Simulation summary

Crystal, Space group, Method, Remark, Result
MgCd2Te3, "Cmc21, no. 36", CAM-B3LYP, -, calculated band-gap energy 4.58 eV
PdPtSi, "F-43m, no. 216", r²SCAN, -, average DOS within approximately ±0.2 eV of the Fermi level 0.443 states/eV per atom; mean Fermi velocity ⟨vF⟩ 6.664 10⁵ m/s
TaBS, "R-3m, no. 166", vdW-DF2, doubtful: it includes the strain energy of another functional's geometry, formation energy per atom -0.87 eV atom⁻¹
CaAg2Ga3, P6/mmm, PET-OMAD-S (machine-learned potential), -, C44 28.08 GPa; ν (Hill average) 0.292; longitudinal sound speed in the polycrystalline material 4.046 km/s; S-wave velocity of the polycrystalline material 2.191 km/s; ΘD (elastic) 274.1 K